First-principles data

We ran B2GP-PLYP-D3(BJ)//ωB97X-D3(BJ) on the gas-phase dissociative electron attachment e⁻ + HfCp2Me → HfCp2 + CH3⁻ (remark: not checked against measurements; a ground state's spin is unsure) and found that its thermochemical threshold Eth(0 K) is 3.26 eV.

When the gas-phase dissociative electron attachment e⁻ + SiMe(OH) → Si(OH)⁻ + CH3 is calculated with CCSD(T)//ωB97X-D3(BJ) (remark: not checked against measurements), the thermochemical threshold Eth(0 K) is 2.74 eV.

When the gas-phase ion-pair formation e⁻ + SiH3SiH → SiH⁺ + SiH3⁻ + e⁻ is calculated with r2SCAN-D4//ωB97X-D3(BJ) (remark: not checked against measurements), the thermochemical threshold Eth(0 K) is 9.41 eV.

When the gas-phase ion-pair formation e⁻ + AlH2Et → AlHEt⁺ + H⁻ + e⁻ is calculated with B2GP-PLYP-D3(BJ)//ωB97X-D3(BJ) (remark: not checked against measurements), the thermochemical threshold Eth(0 K) is 9.47 eV.

When the gas-phase ionizing electron–CHF2CF2CH2F collision yielding F + CHF2CF2CH2⁺ + 2e with the ion in a rearranged structure (parent molecule: 1,1,2,2,3-pentafluoropropane) is calculated with ωB97M-V//ωB97X-D3(BJ), the thermochemical threshold Eth(0 K) is 12.54 eV.

We ran r2SCAN-D4//ωB97X-D3(BJ) on dissociative ionization of gaseous ZnFI into ZnI + F⁺ + 2 e⁻ by electron impact (remark: not checked against measurements) and found that its thermochemical threshold Eth(0 K) is 22.58 eV.

When the gas-phase ion-pair formation e⁻ + GaH3(thf) → GaH3⁻ + THF⁺ + e⁻ (thf: tetrahydrofuran) is calculated with B2GP-PLYP-D3(BJ)//ωB97X-D3(BJ) (remark: not checked against measurements), the thermochemical threshold Eth(0 K) is 9.86 eV.

When the gas-phase DEA reaction BH3(CO) + e⁻ → BH2(CO) + H⁻ is calculated with ωB97M-V//ωB97X-D3(BJ) (remark: not checked against measurements), the thermochemical threshold Eth(0 K) is 2.54 eV.

When electron-impact cracking of C2F gas to CF⁺ + C + 2e⁻ (parent molecule: fluoroethynyl radical) is calculated with PBE0-D3(BJ)//ωB97X-D3(BJ) (remark: not checked against measurements), the thermochemical threshold Eth(0 K) is 14.84 eV.

When the gas-phase ion-pair formation e⁻ + c-C4H2F4 → C4HF4⁺ (SMILES FC1(F)[C]=CC1(F)F) (rearranged) + H⁻ + e⁻ (parent molecule: 3,3,4,4-tetrafluorocyclobutene) is calculated with CCSD(T)//ωB97X-D3(BJ) (remark: not checked against measurements), the thermochemical threshold Eth(0 K) is 12.06 eV.

We ran CCSD(T)//ωB97X-D3(BJ) on BH⁻ formation from gaseous BH(PH3) by electron-induced dipolar dissociation with loss of PH3⁺ (remark: not checked against measurements) and found that its thermochemical threshold Eth(0 K) is 10.38 eV.

We ran CCSD(T)//ωB97X-D3(BJ) on the gas-phase DEA reaction NiOBr + e⁻ → NiO + Br⁻ (remark: not checked against measurements) and found that its thermochemical threshold Eth(0 K) is -0.50 eV.

When the gas-phase dissociative electron attachment e⁻ + CHFI → CHF + I⁻ is calculated with PBE0-D3(BJ)//ωB97X-D3(BJ) (remark: not checked against measurements), the thermochemical threshold Eth(0 K) is -0.51 eV.

We ran ωB97M-V//ωB97X-D3(BJ) on the gas-phase dissociative ionization e⁻ + Te(iPr)Cl → TeCl + iPr⁺ + 2 e⁻ (remark: not checked against measurements) and found that its thermochemical threshold Eth(0 K) is 9.32 eV.

We ran B2GP-PLYP-D3(BJ)//ωB97X-D3(BJ) on the gas-phase dissociative ionization e⁻ + Hacac → CH3C(OH)CHCO + CH3⁺ + 2 e⁻ (parent molecule: acetylacetone (enol)) (remark: this method's mean absolute error is over its lab check's limit) and found that its thermochemical threshold Eth(0 K) is 13.46 eV.

We ran B2GP-PLYP-D3(BJ)//ωB97X-D3(BJ) on the gas-phase dissociative ionization e⁻ + ZrCl3(OtBu) → ZrCl3 + OtBu⁺ (rearranged) + 2 e⁻ (remark: not checked against measurements) and found that its thermochemical threshold Eth(0 K) is 11.15 eV.